At the HSE06 level, the (110) surface of rubidium actinium osmium oxide (Rb2AcOsO6) (Fm-3m) (d_slab = 9.2 Å) shows a work function of 3.52 eV.

At the HSE06 level, the (110) surface of Ti-Nb-V-Ir compound TiNbVIr (F-43m) (d_slab = 13.1 Å) shows a work function of 4.45 eV.